Crystal; Theory; E − E_start [eV]
HfO2: polar orthorhombic HfO2 with 1 C and 1 Zr added, and 1 Hf and 2 O removed, in charge state +2, structure a0fa73; PBEsol; 0.39
Si: the Si(001) surface with 1 Ge and 3 H added, structure 3a063d; PBEsol; 0.50